cubic VMo (space group Pm-3m, no. 221), (310) surface plane by r2SCAN meta-GGA -> vacuum work function 3.86 eV
cubic Fe8Co16Sn7P (space group Fm-3m, no. 225) by r2SCAN meta-GGA -> E_f -0.07 eV per atom
tetragonal CdZnSe2 (space group P-4m2, no. 115) by HSEsol -> cell volume per atom 25.0 Å³/atom
monoclinic RbFeAs2O7 (space group P2_1/c, no. 14) by r2SCAN+U -> calculated lowest direct bandgap 3.04 eV
Ta6V8Ge3C10As3 (space group Pm) by r2SCAN meta-GGA (remark: the magnetic order is undecided) -> magnetic moment per atom 0.03 μB/atom
high-temperature LaIr2Si2 by r2SCAN meta-GGA -> bulk elastic modulus 176 GPa
tetragonal CuAg5In2 (space group P4/mmm, no. 123) by r2SCAN meta-GGA -> E_f 0.00 eV per atom
orthorhombic HfV2N3 (space group Immm, no. 71), (130) surface plane by r2SCAN meta-GGA -> vacuum work function 2.82 eV
Ti2Ru2Pt2Al (space group I4/mmm), (001) surface, slab: large by r2SCAN meta-GGA -> *CO adsorption energy ΔE from r2SCAN -1.43 eV
LiSr3AlSb2Se2 (space group P21/c) by DD-r2SCANH with spin-orbit coupling -> calculated electronic band gap 1.65 eV
triclinic Hg2SbF6 (space group P-1, no. 2) by r2SCAN+rVV10 -> ρ_calc 7.00 g/cm^3, energy above the lowest-energy combination of other phases -2 meV per atom, cohesive energy (E_coh) 3.11 eV per atom
triclinic BaSrC3 (space group P-1, no. 2), N_C by derived from HSE06, and from a hydrogen-like model (on r2SCAN+rVV10's band mass), and from the study of a defect (r2SCAN+rVV10, against HSE06's band edges) -> ionized donor formation energy with the Fermi level at the conduction band minimum 0.46 eV
monoclinic phosphorus trioxide (space group P2_1, no. 4) by r2SCAN meta-GGA -> electronic part of the relative permittivity at the r²SCAN level 3.93
rhombohedral CoZr4(AsO4)6 (space group R-3, no. 148) by r2SCAN+U -> E_f -2.25 eV per atom
orthorhombic RuAl6 (space group Cmcm, no. 63) by r2SCAN meta-GGA -> cell volume per atom 15.5 Å³/atom
tetragonal Tl2Cd5Te8 (space group I-4m2, no. 119) by r2SCAN+rVV10 -> E_f -0.37 eV per atom
orthorhombic GeSi2 (space group Pbam, no. 55) by HSE06 hybrid DFT -> calculated lowest direct bandgap 1.55 eV, calculated SOC-corrected band gap 1.45 eV
cubic LiCuTe (space group F-43m, no. 216) by r2SCAN+rVV10 -> Eb (hydrogenic donor) 18.3 meV, donor Bohr radius 34.3 Å, static relative permittivity εr screening a point charge 11.5
rhombohedral Ni3Rh2Pt4Ag2 (space group R-3m, no. 166), (0001) surface plane, slab: large by RPBE -> O adsorption energy (RPBE) 2.48 eV, adsorption energy of OOH calculated with the RPBE functional 4.42 eV, RPBE adsorption energy of O relative to that of OOH -1.93 eV
monoclinic iron palladium (space group P2/m, no. 10) by r2SCAN meta-GGA -> E_f -0.08 eV per atom
orthorhombic Ta2FeNiGe2 (space group Pmn2_1, no. 31) by r2SCAN meta-GGA -> shear modulus G 84 GPa, Young's modulus (Y) 222 GPa
rhombohedral PtOsP8F24 (space group R3m, no. 160), (10-10) surface plane by r2SCAN+rVV10 -> surface energy γ 0.11 J/m²
Hf9Co6Sb10 (space group P-4) by r2SCAN+rVV10 -> E_f -0.57 eV per atom
tetragonal Sc4TcPt11 (space group I4/mmm, no. 139) by r2SCAN meta-GGA -> magnetic moment per atom 0.00 μB/atom